{"compound": "Hf2TiO6", "space_group": "C2/m, No. 12", "method": "SevenNet-l3i5 (machine-learned potential)", "compression modulus [GPa]": 140}
{"compound": "P2Te2S", "space_group": "R-3m, No. 166", "method": "rVV10", "compression modulus [GPa]": 40}
{"compound": "ScYN2", "space_group": "Pmmm, No. 47", "method": "DFT (r2SCAN)", "compression modulus [GPa]": 187}
{"compound": "YHfPt4Ge2", "space_group": "P-6m2", "method": "PET-OMat-S (machine-learned potential)", "compression modulus [GPa]": 155}
{"compound": "Ti4N3", "space_group": "I4/mmm, No. 139", "method": "PET-MAD-S 1.6 (machine-learned potential)", "compression modulus [GPa]": 216}
{"compound": "Ba2SrMoO6", "space_group": "Fm-3m, No. 225", "method": "PET-MAD-S 1.6+D3(BJ) (machine-learned potential)", "compression modulus [GPa]": 41}
{"compound": "Mg4HgSTe4", "space_group": "R3m, No. 160", "method": "PET-OMAD-S (machine-learned potential)", "compression modulus [GPa]": 39}
{"compound": "K2LuGaO4", "space_group": "P2/m, No. 10", "method": "MACE-MPA-0+D3(BJ) (machine-learned potential)", "compression modulus [GPa]": 97}
{"compound": "La2AsTe", "space_group": "P4/mmm, No. 123", "method": "N12", "compression modulus [GPa]": 62}
{"compound": "YTlSe2", "space_group": "P63/mmc, No. 194", "method": "PET-OMat-S (machine-learned potential)", "compression modulus [GPa]": 38}
{"compound": "HfZr5As8", "space_group": "I-4, No. 82", "method": "PET-OMAD-S (machine-learned potential)", "compression modulus [GPa]": 122}
{"compound": "Ca2AuZn3", "space_group": "Cm", "method": "PET-OMat-S (machine-learned potential)", "compression modulus [GPa]": 46}
{"compound": "K2GaInO4", "space_group": "P2/m", "method": "DFT (PBEsol)", "compression modulus [GPa]": 106}
{"compound": "SiC3O8", "space_group": "C2", "method": "DFT (PBEsol)", "compression modulus [GPa]": 90}
{"compound": "Sn2Ge4Si3C3", "space_group": "P1, No. 1", "method": "MACE-MPA-0 (machine-learned potential)", "compression modulus [GPa]": 95}
{"compound": "GdNiAs", "space_group": "P63/mmc, No. 194", "method": "DFT (r2SCAN)", "compression modulus [GPa]": 114}
{"compound": "Mg3Zn3S5Se", "space_group": "P3m1, No. 156", "method": "PET-OMAD-S (machine-learned potential)", "compression modulus [GPa]": 62}
{"compound": "Ca3ZnO4", "space_group": "Cmmm", "method": "MACE-MPA-0 (machine-learned potential)", "compression modulus [GPa]": 111}
{"compound": "Nb2WRuC4", "space_group": "P3m1, No. 156", "method": "PET-OMat-S (machine-learned potential)", "compression modulus [GPa]": 301}
{"compound": "Rb2PbCd2S4", "space_group": "C2/m, No. 12", "method": "DFT (PBEsol)", "compression modulus [GPa]": 28}
{"compound": "HfSnGe2O8", "space_group": "C2/m, No. 12", "method": "PET-OMAD-S (machine-learned potential)", "compression modulus [GPa]": 214}
{"compound": "SnGe3O8", "space_group": "Cmmm, No. 65", "method": "DFT (r2SCAN)", "compression modulus [GPa]": 238}
{"compound": "Ti2S3Te", "space_group": "Pmn21, No. 31", "method": "r²SCAN+rVV10", "compression modulus [GPa]": 31}
{"compound": "HfSe", "space_group": "P-6m2, No. 187", "method": "PET-OMAD-S (machine-learned potential)", "compression modulus [GPa]": 137}
{"compound": "CaNi2Al", "space_group": "R-3m, No. 166", "method": "PET-OMat-S (machine-learned potential)", "compression modulus [GPa]": 62}
{"compound": "MgRh2In", "space_group": "P4/mmm, No. 123", "method": "hybrid DFT (HSE06)", "compression modulus [GPa]": 154}
{"compound": "HfPt2S2Se4", "space_group": "P3m1", "method": "rVV10", "compression modulus [GPa]": 44}
{"compound": "TiIrGe", "space_group": "P-6m2, No. 187", "method": "DFT (PBEsol)", "compression modulus [GPa]": 212}
{"compound": "BaCa2Sr3F6", "space_group": "C2/m, No. 12", "method": "PET-MAD-S 1.6 (machine-learned potential)", "compression modulus [GPa]": 43}
{"compound": "Sr6Bi3IBr2", "space_group": "C2/m, No. 12", "method": "PET-OMat-S (machine-learned potential)", "compression modulus [GPa]": 19}
{"compound": "Y2Mn4Sn3Si", "space_group": "Amm2, No. 38", "method": "SevenNet-l3i5 (machine-learned potential)", "remark": "not the ground state", "compression modulus [GPa]": 75}
{"compound": "ZrWN", "space_group": "P31m", "method": "DFT (PBEsol)", "compression modulus [GPa]": 267}